Calculated properties

| compound | symmetry | method | formation enthalpy [eV/atom] |
|---|---|---|---|
| KCdScBr₆ | P3̄1c | r2SCAN+rVV10 | -1.65 |